Simulation summary

PBE+D3(BJ) run on AlPS4 in P-42c, +3% biaxial strain in the (001) plane finished: strain perpendicular to the (001) plane = -4.075 %
PBEsol run on tetragonal GeSiO4 in P-42_1m, No. 113, (001) biaxial strain, ε = -1.2% finished: strain perpendicular to the (001) plane = 0.719 %
PBE run on tetragonal Cu2Zn in I4/mmm, No. 139, (001) biaxial strain, ε = -1% finished: strain perpendicular to the (001) plane = 1.788 %
r2SCAN run on RuO2 in P42/mnm, -2.4% biaxial strain in the (001) plane finished: strain perpendicular to the (001) plane = 1.716 %
PBEsol run on tetragonal AlCu3Pd3Fe in P-4m2, No. 115, (001) biaxial strain, ε = +2.4% finished: strain perpendicular to the (001) plane = -3.058 %
PBEsol run on tetragonal PdCoFe2 in P4/mmm, No. 123, (001) biaxial strain, ε = -0.5% finished: strain perpendicular to the (001) plane = 0.641 %
PBEsol run on SiGe3 in P-4m2, +2.4% biaxial strain in the (001) plane finished: strain perpendicular to the (001) plane = -1.946 %
PBEsol run on t-ZrO2, (001) biaxial strain, ε = -1.5% finished: strain perpendicular to the (001) plane = 0.700 %
PBE run on tetragonal LaLiCs2Cl6 in P4/mmm, No. 123, (001) biaxial strain, ε = -2% finished: strain perpendicular to the (001) plane = 0.974 %
PBE run on Pb2AlTaO6 in P4/mmm, +0.5% biaxial strain in the (001) plane finished: strain perpendicular to the (001) plane = -0.411 %
r2SCAN run on tetragonal Nb4CN2 in I4/mmm, No. 139, (001) biaxial strain, ε = -1.5% finished: strain perpendicular to the (001) plane = 0.818 %
PBEsol run on α-InCuSe2, (001) biaxial strain, ε = -0.75% finished: strain perpendicular to the (001) plane = 0.998 %
PBE run on tetragonal AlInP2 in P-4m2, No. 115, (001) biaxial strain, ε = -1% finished: strain perpendicular to the (001) plane = 1.023 %
PBEsol run on tetragonal Cu2AgPd in P4/mmm, No. 123, (001) biaxial strain, ε = +0.75% finished: strain perpendicular to the (001) plane = -1.260 %
PBEsol run on tetragonal ZrHfGe2O8 in I-4, No. 82, (001) biaxial strain, ε = -1.5% finished: strain perpendicular to the (001) plane = 1.305 %
PBEsol run on tetragonal Al2GaIn3Sb6 in P-4m2, No. 115, (001) biaxial strain, ε = -1% finished: strain perpendicular to the (001) plane = 1.060 %
PBE run on tetragonal Mn2LaGe2 in I4/mmm, No. 139, (001) biaxial strain, ε = -4.5% finished: strain perpendicular to the (001) plane = 6.146 %
PBE run on tetragonal NbRuSr2O6 in I4/m, No. 87, (001) biaxial strain, ε = -1.5% finished: strain perpendicular to the (001) plane = 1.132 %
PBEsol run on rutile CoF2, (001) biaxial strain, ε = -4.5% finished: strain perpendicular to the (001) plane = 4.496 %
PBE run on tetragonal Ni5Fe2Mn3 in P4/mmm, No. 123, (001) biaxial strain, ε = -0.75% finished: strain perpendicular to the (001) plane = 1.051 %
PBEsol run on kesterite SnZnCu2Se4, (001) biaxial strain, ε = -0.75% finished: strain perpendicular to the (001) plane = 0.966 %
PBEsol run on TiNbC2 in P4/mmm, +3% biaxial strain in the (001) plane finished: strain perpendicular to the (001) plane = -1.161 %
PBE run on tetragonal perovskite RuSrO3 in I4/mcm, No. 140, (001) biaxial strain, ε = -1.2% finished: strain perpendicular to the (001) plane = 1.021 %
LDA run on tetragonal SrLi2GeS4 in I-42m, No. 121, (001) biaxial strain, ε = +0.8% finished: strain perpendicular to the (001) plane = -0.777 %